Calculated properties

orthorhombic FeCeH₅ [Immm] / DFT (r2SCAN) / average Bader charge of Ce 1.87 e / average Bader charge of Fe 0.46 e / average Bader charge of H -0.47 e
orthorhombic IrCoY₂Si₄ [Amm2] / DFT (r2SCAN) / average Bader charge of Y 1.73 e / average Bader charge of Co -1.06 e / average Bader charge of Ir -2.49 e / average Bader charge of Si 0.02 e